DFT results

Within DFT-PBEsol, KAg2AsCl6 (space group #146) (in the unit cell of KAg2SbCl6) is found to have an electron effective mass m* of 1.10 m0.
Hf4SnS9Se (space group #156) (at 2 GPa) was studied in HSE06+D3, where its electron effective mass m* equals 0.52 m0.
CaTiPb2O6 (space group #99) (-0.75% isotropic strain within the (001) plane) was studied in DFT-PBEsol, where its electron effective mass m* equals 0.41 m0.
Within DFT-r2SCAN, aluminum tetraoxycarbide (space group #36) is found to have an electron effective mass m* of 0.40 m0.
Within DFT-PBEsol, TiRuAl2 (space group #216) (+1.5% isotropic strain within the (111) plane) is found to have an electron effective mass m* of 0.38 m0.
Within DFT-r2SCAN, Pb4GaTaO8 (space group #65) (in the unit cell of Ba4GaTaO8) is found to have an electron effective mass m* of 0.45 m0.
C5Br8F4N2O (space group C2/c) was studied in r2SCAN+rVV10 (remark: doubtful: two programs disagree under rVV10), where its electron effective mass m* equals 1.59 m0.
Zn5SeTe4 (space group #119) was studied in DFT-r2SCAN, where its electron effective mass m* equals 0.12 m0.
Hf2SnSSe5 (space group P3m1) was studied in r2SCAN+D3(BJ), where its electron effective mass m* equals 0.44 m0.
CsRbPtC2 (space group P3m1) was studied in DFT-HSE06, where its electron effective mass m* equals 0.40 m0.
B7N4P3 (space group #119) (uniaxial strain ε = +3% along [100]) was studied in DFT-r2SCAN, where its electron effective mass m* equals 0.36 m0.
Within r2SCAN+D3(BJ), C2H5N3O3 (space group #9) (at 1 GPa) is found to have an electron effective mass m* of 2.23 m0.